Computed values

* ordered VS0.5Te1.5 [P-3m1, No. 164]: LDA+SOC magnetization M 0.23 μB per atom
* PtNO2F6 [Cmmm, No. 65], at 1 GPa: rVV10 magnetization M 0.10 μB per atom
* FeSn2 [I4/mcm]: PBEsol+SOC (remark: not the ground state) magnetization M 0.54 μB per atom
* L12 Mn3Ge [Pm-3m], +2% biaxial strain in the (001) plane: DFT (r2SCAN) magnetization M 2.37 μB per atom [lab value: unstrained Mn3Ge (D0_22, I4/mmm): saturation moment per atom 0.23 μB (298 K, composition Mn3.4Ge)]